First-principles data

Within PET-OMAD-S (machine-learned potential), monoclinic Hf4TeSe3 in C2, No. 5 (+1.6% equibiaxial strain in (010), other strain components zero) is found to have a strain energy of 9.650 meV atom⁻¹ and a mean biaxial stress (tension positive) of 4.663 GPa.
Pb3Sn2SSe4 in R3m (-4.5% biaxial strain in the (0001) plane, other dimensions held) was studied in PBEsol, where its strain energy equals 46.34 meV atom⁻¹ and its mean biaxial stress (tension positive) equals -6.655 GPa.
Within PET-OMat-S (machine-learned potential), Cu2ZnSnS4 in Ama2 (+2.4% uniaxial strain along [100], other dimensions held) is found to have a strain energy of 3.311 meV atom⁻¹ and a uniaxial stress (tension positive) of 2.140 GPa.
monoclinic Sr4CrFeO6 in C2/m, No. 12 (-1.6% [001] uniaxial strain) was studied in PBEsol (remark: doubtful), where its strain energy equals 2.441 meV atom⁻¹ and its uniaxial stress (tension positive) equals -3.218 GPa.
Within CHGNet 0.3.0 (machine-learned potential), cubic ZrFeCo4 in F-43m, No. 216 (biaxially strained by -1.2% in the (001) plane) is found to have a strain energy of 1.963 meV atom⁻¹ and a mean biaxial stress (tension positive) of -2.130 GPa.
Within PET-MAD-S 1.6 (machine-learned potential), trigonal Ge6SSe3Te2 in P3m1, No. 156 (biaxially strained by +3% in the (0001) plane) is found to have a strain energy of 9.832 meV atom⁻¹ and a mean biaxial stress (tension positive) of 2.203 GPa.
Co4Rh5Zn in P4/mmm (+1% uniaxial strain along [100]) was studied in PET-OMat-S (machine-learned potential), where its strain energy equals 0.729 meV atom⁻¹ and its uniaxial stress (tension positive) equals 1.810 GPa.
monoclinic Ag2CdGeSe3Te in Cm, No. 8 (+0.5% [100] uniaxial strain) was studied in MACE-MPA-0+D3(BJ) (machine-learned potential), where its strain energy equals 0.067 meV atom⁻¹ and its uniaxial stress (tension positive) equals 0.157 GPa.